Simulation summary

formula, space group, case, functional, isomeric shift of ruthenium referred to Ru metal [mm/s], Ru Mössbauer quadrupole coupling constant e²qQ [mm/s], principal component of the electric field gradient at the ruthenium site [×10²¹ V/m²], ηQ(Ru)
La3RuN, "Pnma, #62", ruthenium-99 Mössbauer spectra, DFT (r2SCAN), 0.16, -0.94, -12.2, 0.60